r2SCAN run on Hf₂Zr₂O (P3̄m1) finished: shear modulus G = 53 GPa, elastic modulus = 139 GPa
diffusion Monte Carlo on cohesion (with LDA's fixed nodes, against r2SCAN+rVV10) run on rock-salt barium monotelluride finished: cohesive energy correction ΔE_coh from diffusion quantum Monte Carlo = -0.20 eV per atom